{"compound": "Pd7InGe2", "space_group": "I4/mmm", "method": "GGA-PBEsol", "lowest zone-center optical phonon frequency (negative if imaginary) [1/cm]": 72.81}
{"compound": "tetragonal Se1 Te1 Y2", "space_group": "#99", "method": "GGA-PBEsol", "density of states within about 0.2 eV of the Fermi energy [states/eV per atom]": 0.479, "mean Fermi speed [10⁵ m/s]": 5.618}
{"compound": "hexagonal Ge1 Nb3 Si2 V3", "space_group": "#189", "method": "optPBE-vdW", "density of states within about 0.4 eV of the Fermi energy [states/eV per atom]": 0.774, "near-E_F spin polarization [%]": -12.22, "highest spin moment of any atom [μ_B]": 0.942}
{"compound": "MnFeAl2", "space_group": "I-4m2", "system": "(100) surface, 5.4 Å film", "method": "GGA-PBEsol", "density of states within about 0.2 eV of the Fermi energy [states/eV per atom]": 0.676, "near-E_F spin polarization [%]": -21.52, "highest spin moment of any atom [μ_B]": 3.386}